DFT results

We ran ωB97M-V//PBE0-D3(BJ) on the gas-phase reaction SnH3(SH) → SnH3 + SH (remark: not checked against measurements) and found that its ΔH_diss(298 K) of the bond is 305.2 kJ/mol, its G(products) − G(reactants) at 298 K and 1 bar is 265 kJ/mol, its G(products) − G(reactants) at 500 K and 1 bar is 238 kJ/mol and its G(products) − G(reactants) at 700 K and 1 bar is 210 kJ/mol. We ran CCSD(T)//ωB97X-D3(BJ) on cleavage of the ICl2–Cl bond in gas-phase ICl3 (remark: not checked against measurements) and found that its bond dissociation energy at 0 K is 1.61 eV. When Cl_O in amorphous In-Ga oxide (In:Ga = 1:1) (O site, originally CN = 4 with r(O–Ga) = 1.98, 2.04 Å and r(O–In) = 2.16, 2.54 Å, EC − EF = 0, w.r.t. ½Cl2 and ½O2) is calculated with HSE06 (relaxed in HSE06) (remark: a learned potential made the glass; not checked against measurements; one site in one model), the E^f (q = +1) is 1.82 eV and the E^f (q = -1) is 4.10 eV. When Nb-doped 2H-MoTe2 (P63/mmc) with 3.12% of Mo sites substituted (4.1×10²⁰ cm⁻³) (bulk layered host at its undoped r2SCAN+rVV10 lattice constants, regularly spaced neutral dopants, without spin-orbit effects) is calculated with r²SCAN on r²SCAN+rVV10 geometries (remark: not checked against measurements), the computed Eg (undoped host) is 0.878 eV. We ran r²SCAN+rVV10 on Ti(OiPr)4 adsorbed on bare AlN(10-10) (molecular adsorbate, areal density 0.59 nm⁻²) and found that its surface deformation energy is 0.85 eV, its ΔE_def of the adsorbate is 2.75 eV, its interaction energy between the deformed adsorbate and the deformed surface is -9.13 eV and its adsorption energy contribution from nonlocal vdW correlation is -1.10 eV. When a Cl atom (in ClSi; bonded to Si) of reacted SiH3Cl (split into ClSi (on Ir) and 3 × H (on Ir)) on clean Ir(111) (θ = 0.98 nm⁻²) is calculated with r²SCAN ΔSCF on r²SCAN+rVV10 geometries (remark: not checked against measurements; other products may be lower), the Cl 2p3/2 BE shift (after adding the work function of the surface without adsorbates, reference: Cl attached to Si in SiH3Cl vapor) is -1.10 eV, the Cl 2p3/2 CLS in the initial-state approximation, relative to Cl bonded to Si in gas-phase SiH3Cl, after addition of the adsorbate-free slab's work function is 1.40 eV and the screening term in ΔEB(Cl 2p3/2) relative to Si-bound Cl in SiH3Cl(g), with the adsorbate-free work function φ added to the Fermi-referenced EB is -2.50 eV. We ran rev-vdW-DF2//r²SCAN+rVV10 on CF2 on CH3-terminated Si(111), all top-layer Si dangling bonds capped by CH3 (molecular adsorbate, areal density 0.87 nm⁻²) (remark: not checked against measurements; at best metastable, as a reacted form is lower in r2SCAN+rVV10) and found that its Ead (negative values indicate attraction to the surface) is -0.12 eV. When Se-substituted GaN (P63mc, N-site dopant fraction 2.78%, dopant concentration 1.2×10²¹ cm⁻³) (regularly spaced neutral dopants, constrained to the pristine r2SCAN cell, no SO coupling) is calculated with TASK on r²SCAN geometries (remark: not checked against measurements), the Ω_cell × rms electron–dopant matrix element Mkk′ for k and k′ 0.61 Å⁻¹ apart at 1.21 eV from the band edge is 68 eV Å³. We ran HSE06 on amorphous In-Zn oxide (In:Zn = 1:2) (remark: a learned potential made the glass; not checked against measurements) and found that its mean electron effective mass, me* is 0.230 m0. We ran transition-state theory on r²SCAN+rVV10 on the reaction Si-O + HBr → Si-Br + H-O of one molecule with one Si-O bond in amorphous carbon-doped silicon oxide (SiCOH) with a methyl/Si molar ratio of unity (represented by Si22C22O33H66) (at one 1.64 Å bond picked for a low transition state, with the attacked Si bonded to O at 1.61, O at 1.64, O at 1.64 and C at 1.84 Å, and the leaving O to 2 Si at an angle of 127° to the bond) (remark: not checked against measurements; the glass is a bond-switching model; rough, as the saddle's unstable mode wasn't resolved; no tunnelling or back reaction) and found that its log₁₀ A (pre-exponential factor A in s⁻¹, with zero-point correction, 900 °C) is 11.6. When Me2NSiH3 on a clean Ta(110) surface (coverage 0.81 per nm², reacted: split into SiC2H6N (on Ta) and 3 × H (on Ta), 2 Si-H and 1 C-H bonds opened) is calculated with rev-vdW-DF2 (remark: the same calculation in r2SCAN+rVV10 missed its lab check; other products may be lower), the adsorption energy with surface reaction, referenced to the gas-phase molecule (exothermic negative) is -4.76 eV. When one additional F atom incorporated in an amorphous Ru50Ta50 matrix (gas-phase F2 in equilibrium with the half-filled most stable site, ideal-gas approximation, mean over simulation cells) is calculated with RPBE on rescaled r²SCAN geometries (remark: not checked against measurements; a learned potential made the glass), the decadic logarithm of the 25 °C gas pressure in bars is -42.2, the decadic logarithm of the 100 °C gas pressure in bars is -32.0 and the decadic logarithm of the 400 °C gas pressure in bars is -14.0. When a N_i center in sphalerite zinc telluride is calculated with r²SCAN+rVV10, the Bader charge of the N atom in charge state 0 is -1.18 e, the Bader charge of the N atom in charge state -1 is -1.34 e and the Bader charge of the N atom in charge state -3 is -1.50 e. When a free pair of neutral beryllium and titanium atoms (ΔE = E_pair − ΣE_atom, lowest electronic state identified) is calculated with scalar-relativistic LDA (remark: not checked against measurements), the interaction energy ΔE_int at 2.2 Å is -1.368 eV. When a shorted capacitor of wurtzite AlN (0001) between Pt(111) electrodes (16 cation planes thick, fcc Pt strained to fit the film, abrupt single-domain model, at the interface that the polarization points toward) is calculated with r²SCAN+rVV10 (remark: not checked against measurements; an electrode reconstructed), the number of contacts from film Al to electrode Pt, normalized by interface area is 24.0 per nm², the length of the shortest contact between aluminum in the film and platinum in the electrode is 2.49 Å and the average length of interfacial contacts between Al atoms of the film and Pt atoms of the electrode is 2.73 Å. We ran r2SCAN on an In atom (bonded to 5 O; to 6 O without the defect; 3.08 Å from the defect) at an O vacancy holding two H (charge 0; as two H on metals; the missing O was bonded to 4 In; nearest metals In at 2.0 Å, In at 2.1 Å, In at 2.9 Å, In at 3.2 Å and In at 3.6 Å) in In2O3 (amorphous) (remark: such values missed their lab check, which had only other elements; a learned potential made the glass; the structure isn't a minimum in HSE06) and found that its QCC C_Q for In-115 is -217 MHz and its electric-field-gradient (EFG) asymmetry η is 0.29. When gaseous InMe(nBu) (name: butyl(methyl)indium) is calculated with ωB97M-V//ωB97X-D3(BJ), the contribution of indium 5p atomic orbitals to the molecular orbital that loses an electron on vertical ionization is 41 %, the contribution of indium 5s atomic orbitals to the molecular orbital that loses an electron on vertical ionization is 24 %, the contribution of carbon 2p atomic orbitals to the molecular orbital that loses an electron on vertical ionization is 21 %, the contribution of hydrogen 1s atomic orbitals to the molecular orbital that loses an electron on vertical ionization is 4 %, the portion of the vertically ionised orbital falling outside the shells occupied in the free atoms is 6 % and the rms radius of the hole orbital for vertical ionization is 2.0 Å. We ran PBEsol on perovskite LaGaO3 (stress-free, space group Pnma, pseudocubic axes a ≤ b ≤ c) (remark: the same calculation in PBEsol on the r2SCAN+rVV10 structure missed its lab check) and found that its aa component of the electronic dielectric tensor is 5.00, its high-frequency dielectric constant along b is 5.09 and its high-frequency dielectric constant along c is 5.09. When tetrakis(dimethylamido)hafnium adsorbed on a full inhibitor layer of (diethylamino)trimethylsilane (bound by SiMe3(NEt2) + H* → SiC3H9* + C4H11N; 2.5 per nm²), less one molecule per cell, on amorphous HfO2 with 6.7 OH per nm² (1.19 nm² cell, gas at 10 Pa) is calculated with transition-state theory on optB88-vdW//r²SCAN+rVV10 (remark: not checked against measurements; one patch of a glass that a learned potential made; with estimated vibrations), the log10(θ) at adsorption-desorption equilibrium for the intact molecule, 250 °C, reactions ignored is -3.3. We ran transition-state theory on rev-vdW-DF2//r²SCAN+rVV10 on the reaction Hf(MeCp)2Me(OMe) → Hf(MeCp)2(OMe)* + Me* (Hf(MeCp)2Me(OMe) = methoxo(methyl)bis(methylcyclopentadienyl)hafnium) at a full inhibitor layer of butanethiol (bound by BuSH → C4H9S* + ½ H2; 6.1 per nm²), less one molecule per cell, on clean Cu(111) (10 Pa gas pressure, 1.48 nm² cell) (remark: not checked against measurements; a lower path may exist; a product has no bond to the surface, and might desorb; a surface atom is drawn up, over an unknown barrier; an unconfirmed saddle; with estimated vibrations) and found that its log10(k_−1/s⁻¹) for the reverse step at 250 °C is 0.2. When gaseous TiCl3(SMe)⁺ (doublet, cation of: trichloro(methanethiolato)titanium) is calculated with ωB97X-D3(BJ), the zero point energy (ZPE) is 1.171 eV. When wurtzite AlN with La on 33.3% of the cation sites ((0001) film at 0% biaxial strain, one quasi-random Al32La16N48 cell, single domain) is calculated with r2SCAN (remark: not checked against measurements), the second-order elastic constant C11 is 200 GPa, the second-order elastic constant C12 is 111 GPa, the second-order elastic constant C13 is 100 GPa, the second-order elastic constant C33 is 234 GPa and the second-order elastic constant C44 is 44 GPa. When the Σ3 (552)/(112)[1-10] asymmetric tilt grain boundary in CsCl-type IrAl is calculated with r2SCAN, the r_max of interstitial sites (site centre to nearest nucleus) is 2.15 Å. We ran PBE0-D3(BJ) on gaseous TeMeBr and found that its dipole moment is 2.24 D, its HOMO level is -6.15 eV, its computed energy difference between the LUMO and the HOMO is 3.78 eV, its zero-point vibrational energy is 97.8 kJ/mol, its standard molar entropy S°_m(298 K) is 326 J/(mol K) and its harmonic frequency of the strongest IR band is 263 1/cm. When the reaction PH2C(CH3)3(g) → PHC(CH3)3* + H* (dissociative adsorption; PHC(CH3)3 goes to the In atom and H to the P atom) at the two atoms of one dimer (bare In and bare P) on clean InP(001)-2×4 with mixed dimers (2.77 nm² cell) is calculated with ωB97M-V//r²SCAN+rVV10 (remark: not checked against measurements), the E_ads before reaction (negative = bound) is -1.04 eV and the ΔE_rxn from the separated reactants to the product is -0.91 eV. We ran HSE06 on r²SCAN+rVV10 geometries on ZrO2 + 3.12 at.% Mg (cation basis), orthorhombic Pbca, antipolar, with 1.56% of O sites empty to balance the dopant charge (epitaxially strained to the (111) plane of the polar phase at +2% biaxial strain, in its own lowest-energy orientation, single Zr31MgO63 SQS) (remark: not checked against measurements) and found that its highest occupied level relative to that of the polar Pca2_1 film, aligned at the anions is -0.06 eV and its conduction band minimum relative to that of the polar Pca21 film (aligned at the anions) is -0.08 eV. We ran LC-ωPBE-D3(BJ)/SMD//B3LYP-D4 on the cleavage of the Si-N bond in Si(OH)3-N(SiH3)2 (a Si3N4 model cluster) by aqueous F⁻ (explicit solvation by 3 further H2O, 1 mol dm⁻³ etchant, associative mechanism as an alternative to the lowest route found) (remark: this method missed its lab check; ωB97M-V's Si-N barriers are far below those from measured etch rates) and found that its overall free-energy barrier ΔG‡ (25 °C, largest climb from the reactants or any earlier minimum) is 90.6 kJ/mol. When the reaction of Si(OH)3-OPO(OH)2 (phosphosilicate glass model cluster) with HF2⁻ in water to break the Si–O bond (associative pathway, 3 additional explicit waters, etchant concentration 1 mol/L) is calculated with DLPNO-CCSD(T)/CBS//B3LYP-D4 plus ωB97M-V/SMD solvation (remark: this method missed its lab check), the overall free-energy barrier ΔG‡ (25 °C, largest climb from the reactants or any earlier minimum) is 31.2 kJ/mol and the per-bond log10 TST rate (rate in s⁻¹) for 1 M etchant at T = 25 °C is 7.3. We ran ωB97M-V//ωB97X-D3(BJ) on the gas-phase reaction CH3C(O)OH + Si(O)(OSiH3)3 → CH2C(O)OH + Si(OH)(OSiH3)3 (second reactant: a molecular model of a non-bridging oxygen, which is an Si-O radical; surface modeled: silica) (remark: not checked against measurements) and found that its ΔH of reaction at 298 K is -96.0 kJ/mol, its ΔrG(100 °C, 1 bar) is -91.8 kJ/mol, its ΔrG(200 °C, 1 bar) is -91.6 kJ/mol, its ΔrG(300 °C, 1 bar) is -91.8 kJ/mol and its ΔrG(400 °C, 1 bar) is -92.3 kJ/mol. When the reaction MoH2(EtCp)2(g) + 7 HCHO(g) → Mo(s) + 7 C2H2(g) + 7 CO(g) + 10 H2(g) is calculated with ωB97M-V with measured sublimation enthalpies (remark: this method missed its lab check), the enthalpy change of the reaction at 298 K is 15.56 eV. When a freestanding (110)-oriented monoclinic ZrO2 (P21/c) thin film with a thickness of 8 cation layers (39 Å² surface cell, 1 HF added to each of the top and bottom faces) is calculated with r²SCAN+rVV10 (remark: not checked against measurements), the tensile (+) or compressive (−) surface stress along the cell's 5.29 Å axis is -1.45 N/m, the tension-positive surface stress at right angles to the cell's 5.29 Å side is 0.56 N/m and the absolute value of the shear surface stress τxy with x parallel to the 5.29 Å lattice vector is 0.09 N/m. When the aqueous reaction CH3COOH + Ta(O)(OH)2(OTa(O)(OH)2) → Ta(O)(OH)2(OC(O)(CH3)) + Ta(O)(OH)3 (undissociated molecules at 1 mol/L in pure water, no explicit solvent) is calculated with ωB97M-V/C-PCM//B3LYP-D4 (remark: checked against only a few measurements), the free energy of reaction ΔGr (T = 25 °C) is 33.0 kJ/mol.